Calculated properties

At the ωB97M-V//ωB97X-D3(BJ) level, the gas-phase dissociative electron attachment e⁻ + RuCpCl → RuCl⁻ + Cp (remark: not checked against measurements) shows a 0 K thermochemical limit for the reaction of 2.99 eV. According to RPBE ΔSCF on r2SCAN+rVV10 geometries, a surface Ir atom (bonded to 9 Ir, and to Cl of the adsorbate; level with the adsorbate-free surface's top heavy atom; one of 3 alike) beside reacted SiMe3Cl (split into C3H9Si (on Ir) and Cl (on Ir)) on pristine Ir(111) (coverage 0.98 × 10¹⁴ cm⁻²) (remark: its lab check passed, but had no case like this; other products may be lower) has a BE(Ir 4f7/2) relative to the Fermi edge with single-line experimental calibration of 60.45 eV and a ΔBE(Ir 4f7/2) vs. the substrate peak of -0.36 eV. According to HSE06 on r2SCAN geometries, an O atom (bonded to 3 In and 1 Zn; 3.24 Å from the defect) at an O vacancy holding one H (charge -1; as H on metal; the missing O was bonded to 1 In, 1 Ga and 1 Zn; nearest metals In at 1.7 Å, In at 2.0 Å, In at 2.3 Å, Zn at 2.3 Å and Zn at 3.7 Å) in non-crystalline In–Ga–Zn oxide with [In]:[Ga]:[Zn] = 5:1:6 (remark: such values missed their lab check; a learned potential made the glass; the structure isn't a minimum in HSE06; metals trap two of the electrons, and in HSE06 such forms are almost never as stable as charge +1) has a ¹⁷O quadrupolar coupling constant C_Q of -2.62 MHz. According to LDA on r2SCAN+rVV10 geometries, the 180° domain wall on (21-30) in wurtzite SiC (an IDB* with a kink every 2½ cells, whose step moves those kinks, at +2% biaxial strain across the polar axis) (remark: not checked against measurements) has a domain-wall energy of 499 mJ/m² and a domain-wall migration barrier per unit area of 335.6 mJ/m².